According to r2SCAN meta-GGA, an O atom (bonded to 2 In and 1 Ga; to 2 In, 1 Ga and 1 Zn without the defect; 3.28 Å from the defect) at interstitial H (charge -1; as a hydroxyl; nearest metals Zn at 2.6 Å, Zn at 2.7 Å, Zn at 2.8 Å, In at 2.9 Å and In at 3.3 Å) in a-InGaZnO4 (cooling rate 270 K/ps) (remark: such values missed their lab check; a learned potential made the glass; metals trap two of the electrons, and in HSE06 such forms are almost never as stable as charge +1; includes a lasting rearrangement of the glass) has a C_Q(¹⁷O) of 3.16 MHz and an electric-field-gradient (EFG) asymmetry η of 0.64.